## titanium (Ti) in P6_3/mmc, hexagonal, unsupported (0001) film with a thickness of 1.16 nm, made, 5-atomic-layer-thick film
PBEsol on rescaled r2SCAN geometries results
remark: functionals differ widely on its moments
largest atomic magnetic moment: 0.00 μB